Calculated properties

Formula & Space group & System & Method & Distance from Tl to its nearest atom (in the bulk, charge -1) [Å] & Löwdin charge of Tl (in the bulk, charge -1) [e] \\
\hline
Si & Fd$\bar{3}$m & Tl_Si at the 90° Shockley partial, Burgers vector 1/6⟨112⟩, line along ⟨110⟩, glide plane (111), core structure: glide set, with the double-period reconstruction, one defect per 15.4 Å of line & DFT (r2SCAN) & 2.53 & -0.22 \\